Calculated properties

Crystal	System	Method	Remark	Result
a-InZnO (In:Zn = 1:5)	Zn atom (neighbours O at 1.92, 2.00 and 2.06 Å; H at 1.63 Å; nearest metal Zn at 2.58 Å; 1.63 Å from the defect) at an O vacancy holding one H (charge +1; as H on metal; the missing O was bonded to 4 Zn; nearest metals Zn at 1.9 Å, Zn at 2.0 Å, Zn at 2.0 Å, Zn at 2.8 Å and Zn at 3.1 Å)	r2SCAN ΔSCF	not checked against measurements; a learned potential made the glass; without the cell's charged background, about 0.2 eV higher per unit of positive charge	Zn 2p XPS binding energy shift vs. the mean over Zn atoms in the defect-free film 0.51 eV
In-Ga-Zn oxide (amorphous, 2:1:2 metal atomic ratio)	Zn atom (with a share of the trapped electrons; neighbours O at 1.98 and 2.07 Å; nearest metal Zn at 2.41 Å; 2.55 Å from the defect) at an O vacancy holding one H (charge -1; as H on metal; the missing O was bonded to 2 In and 2 Zn; nearest metals In at 2.2 Å, In at 2.2 Å, Zn at 2.5 Å, Zn at 2.9 Å and Zn at 3.0 Å)	LAK ΔSCF on r2SCAN geometries	not checked against measurements; a learned potential made the glass; it may ionize in a larger cell; metals trap two of the electrons, and in HSE06 such forms are almost never as stable as charge +1; includes a lasting rearrangement of the glass; without the cell's charged background, about 0.2 eV higher per unit of positive charge	Zn 2p XPS binding energy shift vs. the mean over Zn atoms in the defect-free film 0.18 eV
amorphous Ga-Zn oxide (Ga:Zn = 1:5)	Zn atom (neighbours O at 1.96 and 1.96 Å; H at 1.62 and 1.72 Å; nearest metal Zn at 2.75 Å; 1.62 Å from the defect) at an O vacancy holding two H (charge 0; as two H on metals; the missing O was bonded to 4 Zn; nearest metals Zn at 1.7 Å, Zn at 1.8 Å, Zn at 2.8 Å, Zn at 2.9 Å and Zn at 3.7 Å)	r2SCAN ΔSCF	not checked against measurements; a learned potential made the glass	Zn 2p XPS binding energy shift vs. the mean over Zn atoms in the defect-free film 0.60 eV
In-Ga-Zn oxide (amorphous, 1:4:1 metal atomic ratio)	Zn atom (neighbours O at 1.92, 1.96, 2.03 and 2.28 Å; nearest metal Ga at 2.90 Å), sample 1, generated by quenching, no defect introduced	HSE06 ΔSCF on r2SCAN geometries	not checked against measurements; a learned potential made the glass	Zn 2p XPS binding energy shift vs. the mean over Zn atoms in the defect-free film 0.44 eV
all-amorphous Al₂O₃-on-In₃GaZn₂O₈ stack	Zn atom (bonded to 4 O at 1.92 to 2.09 Å; 2.3 Å from the defect's centre; 1.9 Å into the amorphous In3GaZn2O8 from the interface) at an O vacancy with added 2 H (charge +3; spin moment 1 μB; 1.9 Å into the amorphous In3GaZn2O8 from the interface) in a stack	HSE06 ΔSCF	atoms' shifts narrowly missed their lab check; one small model of the interface; the mean of any spin-split line; includes a wider rearrangement of the stack; the passivant doesn't stay bonded at the defect	core-level shift (CLS) of Zn 2p from its mean binding energy inside the pristine (defect-free) amorphous In₃GaZn₂O₈ 1.08 eV
In-Ga-Zn oxide (amorphous, 5:1:3 metal atomic ratio)	Zn atom (with a share of the trapped electrons; neighbours O at 1.97, 2.02 and 2.04 Å; nearest metal Zn at 2.51 Å; 1.67 Å from the defect) at an O vacancy (charge 0; the missing O was bonded to 2 In and 2 Zn; nearest metals Zn at 1.7 Å, Zn at 1.8 Å, In at 2.4 Å, In at 2.7 Å and Zn at 2.7 Å)	r2SCAN ΔSCF	not checked against measurements; a learned potential made the glass	Zn 2p XPS binding energy shift vs. the mean over Zn atoms in the defect-free film 0.08 eV
model 2 of an amorphous SiO₂ film on amorphous InGaZnO₄	Zn atom (bonded to 4 O at 1.97 to 2.06 Å; 2.5 Å from the defect's centre; 2.1 Å into the amorphous InGaZnO4 from the interface) at interstitial H (charge +1; 0.1 Å into the amorphous InGaZnO4 from the interface) in a stack	PBEsol ΔSCF on HSE06 geometries	atoms' shifts narrowly missed their lab check; one small model of the interface	Zn 2p core-level shift (CLS) referenced to the same atom in the defect-free cell 0.82 eV; initial-state part of the defect-induced Zn 2p BE shift (same atom, with vs. without the defect) 0.74 eV; core-hole screening contribution to the Zn 2p shift with respect to the same atom in the absence of the defect 0.08 eV
melt-quenched amorphous InGaZnO₄ (quench rate 270 K/ps)	Zn atom (neighbours O at 1.91, 1.91, 1.97 and 2.05 Å; nearest metal In at 2.93 Å), sample 4, generated by quenching, no defect introduced	r2SCAN ΔSCF	not checked against measurements; a learned potential made the glass	Zn 2p XPS binding energy shift vs. the mean over Zn atoms in the defect-free film -0.16 eV
a-InZnO (In:Zn = 1:2)	Zn atom (with a share of the trapped electrons; neighbours O at 1.96, 2.06 and 2.07 Å; nearest metal In at 2.62 Å; 2.63 Å from the defect) at interstitial H (charge -1; as a hydroxyl; nearest metals Zn at 2.3 Å, Zn at 2.6 Å, Zn at 2.6 Å, Zn at 2.6 Å and Zn at 2.7 Å)	HSE06 ΔSCF on r2SCAN geometries	not checked against measurements; a learned potential made the glass; it may ionize in a larger cell; metals trap two of the electrons, and in HSE06 such forms are almost never as stable as charge +1; without the cell's charged background, about 0.2 eV higher per unit of positive charge	Zn 2p XPS binding energy shift vs. the mean over Zn atoms in the defect-free film -0.13 eV
a-InZnO (In:Zn = 1:1)	Zn atom (neighbours O at 1.88, 1.90, 1.93 and 2.30 Å; nearest metal In at 3.01 Å), sample 2, generated by quenching, no defect introduced	HSE06 ΔSCF on r2SCAN geometries	not checked against measurements; a learned potential made the glass	Zn 2p XPS binding energy shift vs. the mean over Zn atoms in the defect-free film 0.25 eV
amorphous In-Ga-Zn oxide (In:Ga:Zn = 4:1:1)	Zn atom (neighbours O at 1.91, 1.91 and 2.06 Å; H at 1.64 Å; nearest metal Ga at 3.01 Å; 1.64 Å from the defect) at an O vacancy holding one H (charge -1; as H on metal; the missing O was bonded to 3 In and 1 Zn; nearest metals Ga at 1.7 Å, In at 1.7 Å, In at 2.5 Å, In at 2.9 Å and Zn at 3.2 Å)	HSE06 ΔSCF on r2SCAN geometries	not checked against measurements; a learned potential made the glass; metals trap two of the electrons, and in HSE06 such forms are almost never as stable as charge +1; without the cell's charged background, about 0.2 eV higher per unit of positive charge	Zn 2p XPS binding energy shift vs. the mean over Zn atoms in the defect-free film -0.37 eV
all-amorphous HfO₂-on-InGaZnO₄ stack	Zn atom (bonded to 4 O at 1.93 to 2.19 Å; 0.1 Å into the amorphous HfO2 from the interface) in a stack	r2SCAN ΔSCF on HSE06 geometries	atoms' shifts narrowly missed their lab check; one small model of the interface; the band offset between the layers probably has the wrong sign	EB − ⟨EB⟩ for Zn 2p (average taken inside the amorphous InGaZnO₄) -0.65 eV
In-Ga-Zn oxide (amorphous, 1:1:2 metal atomic ratio)	Zn atom (with a share of the trapped electrons; neighbours O at 1.91, 1.98 and 2.08 Å; nearest metal Zn at 2.61 Å; 4.59 Å from the defect) at interstitial H (charge -1; as a hydroxyl; nearest metals In at 2.5 Å, In at 2.6 Å, Zn at 2.6 Å, Zn at 2.8 Å and In at 2.9 Å)	HSE06 ΔSCF on r2SCAN geometries	not checked against measurements; a learned potential made the glass; metals trap two of the electrons, and in HSE06 such forms are almost never as stable as charge +1; without the cell's charged background, about 0.2 eV higher per unit of positive charge	Zn 2p XPS binding energy shift vs. the mean over Zn atoms in the defect-free film -0.28 eV
In-Ga-Zn oxide (amorphous, 1:1:4 metal atomic ratio)	Zn atom (with a share of the trapped electrons; neighbours O at 1.91, 2.01 and 2.04 Å; nearest metal Ga at 2.50 Å; 3.28 Å from the defect) at interstitial H (charge -1; as a hydroxyl; nearest metals Zn at 2.5 Å, Zn at 2.5 Å, Zn at 2.5 Å, Zn at 2.6 Å and Zn at 3.1 Å)	LAK ΔSCF on r2SCAN geometries	not checked against measurements; a learned potential made the glass; metals trap two of the electrons, and in HSE06 such forms are almost never as stable as charge +1; without the cell's charged background, about 0.2 eV higher per unit of positive charge	Zn 2p XPS binding energy shift vs. the mean over Zn atoms in the defect-free film -0.13 eV
In-Ga-Zn oxide (amorphous, 2:1:3 metal atomic ratio)	Zn atom (with a share of the trapped electrons; neighbours O at 1.94 and 2.10 Å; nearest metal Zn at 2.59 Å; 2.65 Å from the defect) at interstitial H (charge -1; as a hydroxyl; nearest metals Zn at 2.5 Å, Zn at 2.6 Å, In at 2.7 Å, In at 2.9 Å and Zn at 2.9 Å)	HSE06 ΔSCF on r2SCAN geometries	not checked against measurements; a learned potential made the glass; it may ionize in a larger cell; metals trap two of the electrons, and in HSE06 such forms are almost never as stable as charge +1; without the cell's charged background, about 0.2 eV higher per unit of positive charge	Zn 2p XPS binding energy shift vs. the mean over Zn atoms in the defect-free film -0.27 eV
amorphous HfO2 on amorphous InGaZn4O7	Zn atom (bonded to 4 O at 1.91 to 2.09 Å; 2.5 Å into the amorphous InGaZn4O7 from the interface) in a stack	HSE06 ΔSCF	atoms' shifts narrowly missed their lab check; one small model of the interface	EB − ⟨EB⟩ for Zn 2p (average taken inside the amorphous InGaZn₄O₇) -0.48 eV
a-InZnO (In:Zn = 1:3)	Zn atom (neighbours O at 1.94, 1.97, 1.98 and 2.11 Å; nearest metal Zn at 2.80 Å; 2.64 Å from the defect) at an O vacancy (charge +2; the missing O was bonded to 2 In and 2 Zn; nearest metals In at 2.1 Å, Zn at 2.6 Å, Zn at 2.6 Å, In at 2.7 Å and Zn at 3.2 Å)	LAK ΔSCF on r2SCAN geometries	not checked against measurements; a learned potential made the glass; includes a lasting rearrangement of the glass; without the cell's charged background, about 0.2 eV higher per unit of positive charge	Zn 2p XPS binding energy shift vs. the mean over Zn atoms in the defect-free film 0.38 eV
amorphous In-Ga-Zn oxide (In:Ga:Zn = 1:3:2)	Zn atom (neighbours O at 1.91, 2.01 and 2.05 Å; H at 1.64 Å; nearest metal Ga at 3.00 Å; 1.64 Å from the defect) at an O vacancy holding one H (charge -1; as H on metal; the missing O was bonded to 1 In, 1 Ga and 1 Zn; nearest metals Zn at 1.5 Å, Ga at 1.6 Å, In at 2.4 Å, Ga at 3.1 Å and Zn at 3.3 Å)	LAK ΔSCF on r2SCAN geometries	not checked against measurements; a learned potential made the glass; the structure isn't a minimum in HSE06; metals trap two of the electrons, and in HSE06 such forms are almost never as stable as charge +1; without the cell's charged background, about 0.2 eV higher per unit of positive charge	Zn 2p XPS binding energy shift vs. the mean over Zn atoms in the defect-free film -0.33 eV
In-Ga-Zn oxide (amorphous, 3:1:2 metal atomic ratio)	Zn atom (with a share of the trapped electrons; neighbours O at 1.95, 2.03 and 2.06 Å; nearest metal Ga at 2.42 Å; 1.85 Å from the defect) at an O vacancy (charge 0; the missing O was bonded to 1 In, 1 Ga and 2 Zn; nearest metals Ga at 1.8 Å, Zn at 1.9 Å, Zn at 2.4 Å, In at 2.5 Å and In at 3.4 Å)	HSE06 ΔSCF on r2SCAN geometries	not checked against measurements; a learned potential made the glass	Zn 2p XPS binding energy shift vs. the mean over Zn atoms in the defect-free film -0.09 eV
all-amorphous Al₂O₃-on-InGaZn₄O₇ stack	Zn atom (bonded to 4 O at 1.89 to 2.07 Å and 1 Zn at 2.70 Å; 3.2 Å from the defect's centre; 4.4 Å into the amorphous InGaZn4O7 from the interface) at C on O's site with added H (charge +3; 1.8 Å into the amorphous InGaZn4O7 from the interface) in a stack	PBEsol ΔSCF on HSE06 geometries	atoms' shifts narrowly missed their lab check; one small model of the interface; includes a wider rearrangement of the stack; a lower structure may be missing	Zn 2p core-level shift (CLS) referenced to the same atom in the defect-free cell 1.00 eV; initial-state part of the defect-induced Zn 2p BE shift (same atom, with vs. without the defect) 1.15 eV; core-hole screening contribution to the Zn 2p shift with respect to the same atom in the absence of the defect -0.15 eV
all-amorphous HfO₂-on-In₃GaZn₂O₈ stack	Zn atom (bonded to 4 O at 1.94 to 2.04 Å; 2.3 Å into the amorphous In3GaZn2O8 from the interface) in a stack	PBEsol ΔSCF on HSE06 geometries	atoms' shifts narrowly missed their lab check; one small model of the interface	EB − ⟨EB⟩ for Zn 2p (average taken inside the amorphous In₃GaZn₂O₈) 0.16 eV; initial-state Zn 2p core-level shift with respect to the average line position inside the a-In₃GaZn₂O₈ 0.25 eV; electronic relaxation contribution to the Zn 2p BE shift from the average over interior zinc atoms of the amorphous In₃GaZn₂O₈ -0.09 eV
In-Ga-Zn oxide (amorphous, 5:1:6 metal atomic ratio)	Zn atom (with a share of the trapped electrons; neighbours O at 1.97, 2.04 and 2.05 Å; nearest metal In at 2.73 Å; 5.01 Å from the defect) at interstitial H (charge -1; as a hydroxyl; nearest metals Zn at 2.3 Å, In at 2.6 Å, In at 2.8 Å, Zn at 2.9 Å and In at 2.9 Å)	LAK ΔSCF on r2SCAN geometries	not checked against measurements; a learned potential made the glass; it may ionize in a larger cell; metals trap two of the electrons, and in HSE06 such forms are almost never as stable as charge +1; without the cell's charged background, about 0.2 eV higher per unit of positive charge	Zn 2p XPS binding energy shift vs. the mean over Zn atoms in the defect-free film -0.35 eV
ZnO	V_O-Cu_Zn, charge +1, atom: Zn with 3 O at 1.89 to 1.90 Å, 2.4 Å from the defect	HSE06 ΔSCF on r2SCAN geometries	such values missed their lab check, which had only other elements	binding-energy shift of the Zn 2p photoemission peak from its position in the defect-free material 1.40 eV
In-Ga-Zn oxide (amorphous, 4:2:3 metal atomic ratio)	Zn atom (neighbours O at 1.88, 1.96, 1.97 and 2.02 Å; nearest metal Zn at 2.98 Å; 2.59 Å from the defect) at interstitial H (charge +1; as a hydroxyl; nearest metals Zn at 2.4 Å, In at 2.5 Å, Zn at 2.6 Å, In at 2.7 Å and Ga at 3.0 Å)	LAK ΔSCF on r2SCAN geometries	not checked against measurements; a learned potential made the glass; without the cell's charged background, about 0.2 eV higher per unit of positive charge	Zn 2p XPS binding energy shift vs. the mean over Zn atoms in the defect-free film 0.46 eV
In-Ga-Zn oxide (amorphous, 2:1:1 metal atomic ratio)	Zn atom (neighbours O at 1.95, 2.03 and 2.05 Å; H at 1.65 Å; nearest metal Zn at 2.97 Å; 1.65 Å from the defect) at an O vacancy holding one H (charge +1; as H on metal; the missing O was bonded to 1 In, 1 Ga and 1 Zn; nearest metals Zn at 1.7 Å, In at 2.1 Å, Ga at 2.5 Å, Ga at 3.0 Å and Zn at 3.6 Å)	HSE06 ΔSCF on r2SCAN geometries	not checked against measurements; a learned potential made the glass; includes a lasting rearrangement of the glass; without the cell's charged background, about 0.2 eV higher per unit of positive charge	Zn 2p XPS binding energy shift vs. the mean over Zn atoms in the defect-free film 0.33 eV
amorphous In-Ga-Zn oxide (In:Ga:Zn = 1:3:6)	Zn atom (neighbours O at 1.85, 1.88 and 1.93 Å; nearest metal Zn at 2.81 Å; 2.71 Å from the defect) at interstitial H (charge +1; as a hydroxyl; nearest metals Ga at 2.4 Å, Zn at 2.6 Å, Zn at 2.7 Å, Zn at 2.8 Å and Ga at 3.2 Å)	r2SCAN ΔSCF	not checked against measurements; a learned potential made the glass; without the cell's charged background, about 0.2 eV higher per unit of positive charge	Zn 2p XPS binding energy shift vs. the mean over Zn atoms in the defect-free film 0.44 eV
In-Ga-Zn oxide (amorphous, 2:2:1 metal atomic ratio)	metal atom (of those within 4 Å) whose 1s level changes most at interstitial H (charge +1)	r2SCAN ΔSCF	not checked against measurements; a learned potential made the glass; without the cell's charged background, about 0.2 eV higher per unit of positive charge; some sites include a lasting rearrangement of the glass	maximum ΔEB(Zn 2p) over 10 Zn-occupied sites, referenced to the mean for Zn in the defect-free film 0.68 eV
all-amorphous Al₂O₃-on-InGa₃Zn₂O₈ stack	Zn atom (bonded to 4 O at 1.92 to 2.06 Å; 1.7 Å into the amorphous InGa3Zn2O8 from the interface) in a stack	HSE06 ΔSCF	atoms' shifts narrowly missed their lab check; one small model of the interface	EB − ⟨EB⟩ for Zn 2p (average taken inside the amorphous InGa₃Zn₂O₈) -0.18 eV